Computed values

Within r2SCAN meta-GGA, arsenic on the sulfur site (site 3 of 5) in Hf3S5Te in P3m1 (substituted fraction x = 1/20) (remark: doubtful: it includes the strain energy of another functional's geometry) is found to have a substitution energy E_sub of 2.73 eV.

Gold on the mercury site in Ag2HgSnSSe3 in Cm (substituted fraction x = 1/4) was studied in DFT-LDA (remark: doubtful: it includes the strain energy of another functional's geometry), where its substitution energy E_sub equals 1.20 eV.

Antimony on the selenium site (site 2 of 3) in TaWSSe3 in P-3m1 (substituted fraction x = 1/18) was studied in r²SCAN+D3(BJ), where its substitution energy E_sub equals 2.25 eV.

Within MACE-MPA-0 (machine-learned potential), aluminum on the tin site in suredaite (PbSnS3) (substituted fraction x = 1/8) (remark: doubtful: it includes the strain energy of another functional's geometry) is found to have a substitution energy E_sub of -1.09 eV.